With r2SCAN+rVV10, we obtain for KNp2Br6 [C2/m] a density of states effective mass for electrons of 11 m₀, an effective density of states in the conduction band at 300 K of 9e+20 cm⁻³, a CB1–CB2 separation within the CBM spin channel of 0.15 eV, a separation between the spin-up and spin-down conduction band minima of 0.89 eV, an effective mass (holes) of 4.5 m₀ and a mdh* of 2.9 m₀. With r2SCAN+rVV10, we obtain for 1T-silicon ditelluride a bare conduction-electron plasma energy Ep of 3.50 eV, a minimum unscreened plasma energy over polarizations of 1.67 eV, an energy of the lowest plasmon mode of 17.65 eV, a solar absorptivity of the opaque material of 61 %, a fraction of daylight transmitted by a 10-nm-thick film of 42 % and a width of the hyperbolic region of 0.30 eV. Calculations on Sn₃Ag₂Te₄ [C2/m] with r2SCAN+rVV10 yield a B0 of 37 GPa. With r2SCAN+rVV10, we obtain for H₅O₇InP₂ [P6₃mc] a Vzz at the In nucleus of 3.46 ×10²¹ V/m², an EFG asymmetry parameter η at the In site of 0.00, an In quadrupolar coupling magnitude of 64.6 MHz and a highest pure quadrupole resonance frequency of indium of 10.8 MHz. Calculations on Cu₄NaF₈ [C2/m] with r2SCAN+U yield a bare plasma frequency ωpl of 0.41 eV, a Fermi velocity vF (rms) of 0.26 ×10⁵ m/s, a figure of merit ρ0λ of 93.8 ×10⁻¹⁶ Ω m², an ωp,min of 0.13 eV, a maximum Drude plasma frequency of 0.62 eV and a ρλ product along the best axis of 49.2 ×10⁻¹⁶ Ω m². With r²SCAN, we obtain for Cr3Ni12Ga [P4/mmm] a shear modulus G of 94.3 GPa, a tensile modulus of 244 GPa, a Poisson coefficient of 0.29, a volumetric mass density of 8.79 g cm⁻³, a hydrostatic bulk modulus of 196 GPa and a universal anisotropy index A^U of 1.3. Calculations on V6Cr5Rh [Immm] with r²SCAN yield a 3d-projected electron count per V site in the occupied bands of 3.9, an EF-referenced center of mass of the occupied V 3d partial DOS of -1.73 eV, a 3d-projected electron count per Cr site in the occupied bands of 5.2, an EF-referenced center of mass of the occupied Cr 3d partial DOS of -1.69 eV, a 4d-projected electron count per Rh site in the occupied bands of 8.2 and an EF-referenced center of mass of the occupied Rh 4d partial DOS of -3.79 eV. Calculations on CdRbCs₂F₆ [Fm-3m] with r²SCAN yield a volume-specific absorption cross-section σ_abs/V of a small sphere in H₂O (400–700 nm) of 9.2 μm²/μm³ and a volume-specific absorption cross-section σ_abs/V of a small sphere in H₂O (700–1350 nm) of 4.2 μm²/μm³. With r2SCAN+rVV10, we obtain for HgAsP [P-1] an average atomic basin volume of mercury from Bader analysis of 26.6 Å³, an average atomic basin volume of arsenic from Bader analysis of 21.3 Å³ and an average atomic basin volume of phosphorus from Bader analysis of 20.0 Å³. With r²SCAN, we obtain for double perovskite ReSr₂LiO₆ [I4/m] an elastic modulus c16 of 5.7 GPa. With r²SCAN, we obtain for CoMg₃La [P2₁/m] a B0 of 41 GPa. With r²SCAN, we obtain for ordered LaAg₂In₀.₅Ga₁.₅ [P-4m2] a 5s-projected electron count per In site in the occupied bands of 1.2, an EF-referenced center of mass of the occupied In 5s partial DOS of -5.67 eV, a 5p-projected electron count per In site in the occupied bands of 2.2, an EF-referenced center of mass of the occupied In 5p partial DOS of -2.70 eV, a 4s-projected electron count per Ga site in the occupied bands of 1.3 and an EF-referenced center of mass of the occupied Ga 4s partial DOS of -6.29 eV. Calculations on PdAgZn2 [P2/m] with r²SCAN yield a ρλ along the worst axis of 11.6 ×10⁻¹⁶ Ω m². With r²SCAN, we obtain for Sn₃Rh₄CaSr₂ [P-4m2] an average atomic basin volume of strontium from Bader analysis of 19.4 Å³, an average atomic basin volume of calcium from Bader analysis of 13.2 Å³, an average atomic basin volume of rhodium from Bader analysis of 25.6 Å³ and an average atomic basin volume of tin from Bader analysis of 24.2 Å³. With r2SCAN+rVV10, we obtain for Ca₂BaSb₂ [P-3m1] a V/N of 38 Å³ per atom. Calculations on Fr2RbGdCl6 [Fm-3m] with HSE yield a theoretical band gap of 6.2 eV. With r²SCAN, we obtain for Zn₉Pd₂Sc₃ [Immm] a 3d-projected electron count per Sc site in the occupied bands of 2.1, an EF-referenced center of mass of the occupied Sc 3d partial DOS of -1.74 eV, a 4d-projected electron count per Pd site in the occupied bands of 9.5, an EF-referenced center of mass of the occupied Pd 4d partial DOS of -3.39 eV, a 3d-projected electron count per Zn site in the occupied bands of 10 and an EF-referenced center of mass of the occupied Zn 3d partial DOS of -7.52 eV. Calculations on ordered Hf₀.₅Ti₀.₅O₂ [P1] with r²SCAN yield an elastic modulus c45 of -1.0 GPa, an elastic modulus c46 of -14.2 GPa and an elastic modulus c56 of -1.5 GPa. With r2SCAN+rVV10, we obtain for Sn₆AsTe₃Se₂ [C2/m] an EF-referenced center of mass of the occupied As 4p partial DOS of -3.07 eV, a 5s-projected electron count per Te site in the occupied bands of 1.8, an EF-referenced center of mass of the occupied Te 5s partial DOS of -11.42 eV, a 5p-projected electron count per Te site in the occupied bands of 4.3, an EF-referenced center of mass of the occupied Te 5p partial DOS of -2.96 eV and a 4p-projected electron count per Se site in the occupied bands of 4.5. With HSE, we obtain for ZrPbK₂S₄ [P2/m] a theoretical smallest direct gap of 1.32 eV, a theoretical band gap with SOC of 1.10 eV and a theoretical lowest direct energy gap with spin–orbit effects of 1.29 eV. Calculations on Al₃MoTi₂ [Cmmm] with r²SCAN yield a 3d-projected electron count per Ti site in the occupied bands of 3.0, an EF-referenced center of mass of the occupied Ti 3d partial DOS of -1.67 eV, a 4d-projected electron count per Mo site in the occupied bands of 5.5, an EF-referenced center of mass of the occupied Mo 4d partial DOS of -2.23 eV, a 3p-projected electron count per Al site in the occupied bands of 2.3 and an EF-referenced center of mass of the occupied Al 3p partial DOS of -3.41 eV. With r²SCAN, we obtain for W5SiB2 [I4/mcm] a ρλ along the worst axis of 10.9 ×10⁻¹⁶ Ω m². With r²SCAN, we obtain for Sr2Ir4InSb3 [P-4m2] a lightness (L*) of 76, a CIE a* of -1, a b* (CIELAB color) of 8 and a metric chroma C*ab of 8. With r²SCAN, we obtain for Zn₂Sc₃La [P4/mmm] a bare plasma frequency ωpl of 3.61 eV, a Fermi velocity vF (rms) of 4.16 ×10⁵ m/s, a figure of merit ρ0λ of 16.5 ×10⁻¹⁶ Ω m², an ωp,min of 1.48 eV, a maximum Drude plasma frequency of 4.29 eV and a ρλ product along the best axis of 12.0 ×10⁻¹⁶ Ω m². Calculations on GaHfRh₂ [Fm-3m] with r²SCAN yield an average atomic basin volume of rhodium from Bader analysis of 18.2 Å³, an average atomic basin volume of hafnium from Bader analysis of 12.1 Å³ and an average atomic basin volume of gallium from Bader analysis of 12.9 Å³. Calculations on C₆H₈N₄O₂ [P2₁/c] with r2SCAN+rVV10 shifted to the HSE06 gap yield an index of refraction at 589 nm along a principal axis tilted 18° from a of 0.64, an index of refraction for b-polarized light (589 nm) of 2.14 and a principal index of refraction at λ = 589 nm with vibration direction 20° from c of 3.75. With r²SCAN, we obtain for Bi₂O₆S [C2/c] an average atomic basin volume of bismuth from Bader analysis of 17.5 Å³, an average atomic basin volume of sulfur from Bader analysis of 3.4 Å³ and an average atomic basin volume of oxygen from Bader analysis of 13.3 Å³. With r2SCAN+rVV10, we obtain for P2N7H12Cl [P-1] an electron band mass of 0.50 m₀. With HSE, we obtain for ScBi₃Se₆ [P2₁/m] a theoretical smallest direct gap of 1.43 eV, a theoretical band gap with SOC of 0.55 eV and a theoretical lowest direct energy gap with spin–orbit effects of 0.79 eV. Calculations on Bi₅Sn₂Ba₄ [P2/m] with r2SCAN+rVV10 yield a formation energy of -0.8 eV per atom. Calculations on La2Cu5Si3 [Ibam] with r²SCAN yield a V/N of 17 Å³ per atom. Calculations on Sn₅O₁₀P₂ [P-1] with r²SCAN yield an energy offset between the first and second valence bands of 0.04 eV.